PBEsol run on zinc-blende CdS (space group F-43m), (110) surface, 10.3 Å film finished: mean NN distance = 2.483 Å, slab thickness between the outermost nuclei = 8.553 Å, shortest interatomic distance = 2.449 Å
PBEsol run on ordered Mg0.8Zn0.2O, (100)-oriented slab, about 9 Å thick ({211} on the underlying cubic axes), with Sn for the outermost Mg finished: mean NN distance = 2.020 Å, height difference Δz between the highest and lowest atoms = 8.173 Å, first-neighbor distance from a substitutional site to the film's host atoms = 2.113 Å